First-principles data

According to HSE06 hybrid DFT, YbCmS3 (Cmcm, #63) has a calculated direct band gap of 1.86 eV.
At the r2SCAN meta-GGA level, cadmium metagermanate ilmenite shows a Cd 4d orbital occupancy per atom of 9.9, a barycentre of the filled part of the Cd 4d band referenced to the valence band edge Ev of -6.13 eV, a Ge 4s orbital occupancy per atom of 0.6, a barycentre of the filled part of the Ge 4s band referenced to the valence band edge Ev of -7.16 eV, a Ge 4p orbital occupancy per atom of 0.9 and a barycentre of the filled part of the Ge 4p band referenced to the valence band edge Ev of -4.02 eV.
At the r2SCAN+U+rVV10 level, Cs3Cr2Br9 (P63/mmc) shows an electron effective mass of 3.60 m_0.
According to r2SCAN meta-GGA, Ti6SiN4 (Cmcm, #63) has a Ti-3d N(EF) per eV per Ti atom of 0.86, a Si-3p N(EF) per eV per Si atom of 0.18 and a N-2p N(EF) per eV per N atom of 0.099.
According to r2SCAN meta-GGA, Sc5GeSb2 (Pnma, #62) has a ΔHf of -0.96 eV/atom.
At the r2SCAN meta-GGA level, TaNbCAs (P-3m1, #164) shows a Ta 5d orbital occupancy per atom of 3.9, a normalized first moment of the occupied Ta 5d projected density of states about EF of -4.13 eV, a Nb 4d orbital occupancy per atom of 4.1, a normalized first moment of the occupied Nb 4d projected density of states about EF of -3.83 eV, a C 2p orbital occupancy per atom of 3.3 and a normalized first moment of the occupied C 2p projected density of states about EF of -5.04 eV.
At the r2SCAN meta-GGA level, intermetallic Ti4Fe (I4/m, #87) shows a magnetic moment of 0.14 μ_B/atom.
According to r2SCAN meta-GGA, BaRu2Ga2B (P4/mmm) has a Ba-5d N(EF) per eV per Ba atom of 0.43, a Ru-4d N(EF) per eV per Ru atom of 0.55, a Ga-4s N(EF) per eV per Ga atom of 0.041, a Ga-4p N(EF) per eV per Ga atom of 0.43 and a B-2p N(EF) per eV per B atom of 0.097.
At the r2SCAN+rVV10 level, C10H13NO (P1, #1) shows a C 2p orbital occupancy per atom of 2.8, a barycentre of the filled part of the C 2p band referenced to the valence band edge Ev of -4.18 eV, a H 1s orbital occupancy per atom of 0.7, a barycentre of the filled part of the H 1s band referenced to the valence band edge Ev of -5.07 eV, an O 2p orbital occupancy per atom of 4.7 and a barycentre of the filled part of the O 2p band referenced to the valence band edge Ev of -2.81 eV.
According to r2SCAN meta-GGA, intermetallic ScTiAg4Al2 (P4/mmm, #123) has a worst-axis resistivity scaling figure of merit ρ0 × λ of 20.1 ×10⁻¹⁶ Ω m².
According to r2SCAN meta-GGA, intermetallic La2PdPt3Ga2 (P3m1, #156) has a Pt 5d orbital occupancy per atom of 9.0, a normalized first moment of the occupied Pt 5d projected density of states about EF of -3.49 eV, a Ga 4s orbital occupancy per atom of 1.2, a normalized first moment of the occupied Ga 4s projected density of states about EF of -7.11 eV, a Ga 4p orbital occupancy per atom of 2.1 and a normalized first moment of the occupied Ga 4p projected density of states about EF of -3.42 eV.
At the r2SCAN+U+rVV10 level, RuVCl6 (P31m) shows a Ru local moment of -0.76 Bohr magnetons and a V local moment of 1.81 Bohr magnetons.
According to r2SCAN meta-GGA, intermetallic CaCoZn3 (Cmcm, #63) has an elastic stiffness constant C44 of 12.5 GPa, an elastic stiffness constant C55 of 31.7 GPa and an elastic stiffness constant C66 of 40.7 GPa.
According to r2SCAN meta-GGA, cesium potassium lutetium fluoride (Cs2KLuF6) (I4/m, #87) has an absolute value of the nuclear quadrupole coupling constant of potassium of 0.098 MHz, a maximum potassium nuclear quadrupole resonance (NQR) frequency of 0.049 MHz, an electric field gradient Vzz at Lu of 0.27 ×10²¹ V/m², a ηQ(Lu) of 0.00, an absolute value of the nuclear quadrupole coupling constant of lutetium of 22.8 MHz and a maximum lutetium nuclear quadrupole resonance (NQR) frequency of 4.88 MHz.
According to r2SCAN meta-GGA, RbPb2P5O15 (Pc, #7) has a calculated direct band gap of 4.87 eV and a calculated band-gap energy (incl. SOC) of 4.39 eV.
According to r2SCAN+rVV10, potassium cadmium indium bromide (K3CdIn3Br8) (R-3m, #166) has a volume of 36.7 Å³ per atom.
At the r2SCAN meta-GGA level, Li3GaSiO5 (Pna21, #33) shows a Si–O nearest-neighbor distance of 1.60 Å, a Ga–O nearest-neighbor distance of 1.83 Å and a Li–O nearest-neighbor distance of 1.89 Å.
At the r2SCAN+rVV10 level, Ba2GaSbAs (P21/m, #11) shows an incompressibility of 28 GPa.
According to r2SCAN meta-GGA, glaserite-type K3YbV2O8 has an average Bader volume of K of 19.4 Å³, an average Bader volume of Yb of 12.1 Å³, an average Bader volume of V of 7.5 Å³ and an average Bader volume of O of 17.4 Å³.
At the r2SCAN+rVV10 level, PoS2 (C2/m, #12) shows an average Bader volume of Po of 32.0 Å³ and an average Bader volume of S of 24.4 Å³.
At the r2SCAN + SOC level, intermetallic ScCo4Ga8 (I4/mmm, #139) shows an orbital moment of Co for c-axis magnetisation of 0.047 Bohr magnetons and an orbital moment μL of Co for spins parallel to the a axis of 0.046 Bohr magnetons.
At the r2SCAN meta-GGA level, intermetallic La4AuSn8 (Pmm2, #25) shows an elastic stiffness constant C11 of 114 GPa, an elastic stiffness constant C12 of 40.0 GPa, an elastic stiffness constant C13 of 41.3 GPa, an elastic stiffness constant C22 of 97.7 GPa, an elastic stiffness constant C23 of 45.0 GPa and an elastic stiffness constant C33 of 69.5 GPa.
At the r2SCAN+rVV10 level, Cs3Ce3ThTe8 (R-3m) shows a me* (DOS) of 14 m_0, an effective density of states at the conduction band edge at 300 K of 1.3e+21 per cm³, a spacing of the two lowest conduction bands in the spin channel of the CBM of 0.00 eV, a separation between the spin-up and spin-down conduction band minima of 0.10 eV, a DOS effective mass m*_DOS (holes) of 22 m_0 and an effective density of states in the valence band at 300 K of 2.6e+21 per cm³.
At the r2SCAN meta-GGA level, ScNiIr2B (P4/mmm) shows an electric field gradient Vzz at Sc of -1.99 ×10²¹ V/m², a ηQ(Sc) of 0.00, an absolute value of the nuclear quadrupole coupling constant of scandium of 10.6 MHz, a maximum scandium nuclear quadrupole resonance (NQR) frequency of 2.27 MHz, an electric field gradient Vzz at Ni of 4.03 ×10²¹ V/m² and a ηQ(Ni) of 0.00.